DFT results

At the DD-PBE0 on HSE06 geometries level, a vanadium dopant on a gallium site in monoclinic Ga2O3 (S = 1/2 center of charge +1 and roughly Cs symmetry, on the Ga site coordinated by 6 O at 2.00 Å on average) shows a sum of Ga atomic spin populations of 0.02 electrons, a sum of O atomic spin populations of -0.01 electrons and a sum of V atomic spin populations of 0.99 electrons.
At the r2SCAN on HSE06 geometries level, the phosphorus-nitrogen pair (P(N)–N(i)) in GaN (0 charge state, S = 1/2, symmetry close to Cs) shows a sum of Ga atomic spin populations of 0.07 electrons, a sum of N atomic spin populations of 0.35 electrons and a sum of P atomic spin populations of 0.59 electrons.